DFT results

| Crystal | Symmetry | Case | Method | Remark | log₁₀ ceq (dissolved Br atoms per host atom, T = 100 °C) | log₁₀ ceq (dissolved Br atoms per host atom, T = 400 °C) | log₁₀ ceq (dissolved Br atoms per host atom, T = 800 °C) |
|---|---|---|---|---|---|---|---|
| Cu | #225 | bound vacancy–bromine pair, exposed to HBr and H2 at 1 bar each, equilibrium vacancy population, compound formation suppressed | PBEsol on rescaled r2SCAN geometries | not checked against measurements | -38.6 | -23.4 | -16.3 |
| AlRu | #221 | interstitial Br atom (Br_i), HBr and H2 partial pressures of 1 bar each, compound formation neglected | RPBE on rescaled r2SCAN geometries | not checked against measurements; the small cell strains the interstitial, raising its energy | -106.6 | -61.6 | -40.6 |
| TaN | #189 | interstitial Br atom (Br_i), host N forced off its site and replaced there by Br, exposed to 1 bar Br2 gas, compound formation suppressed | DFT-r2SCAN | not checked against measurements; the small cell strains the interstitial, raising its energy | -128.6 | -73.7 | -48.1 |